Calculations on Mg8NiZn2 intermetallic (C2/m, no. 12) with r²SCAN yield an elastic constant (C46) of 1.8 GPa.
With r²SCAN, we obtain for VNi2Pd6 intermetallic (C2/m, no. 12) an elastic constant (C44) of 93.0 GPa, an elastic constant (C55) of 62.1 GPa, an elastic constant (C66) of 98.4 GPa, an elastic constant (C15) of 30.4 GPa, an elastic constant (C25) of -4.3 GPa and an elastic constant (C35) of -33.2 GPa.